{"formula": "amorphous Si30.2Y7.1B2O34.7N26.1", "xc": "r2SCAN+rVV10", "remark": "a learned potential made the glass", "mass density (ρ) [g/cm3]": 3.16}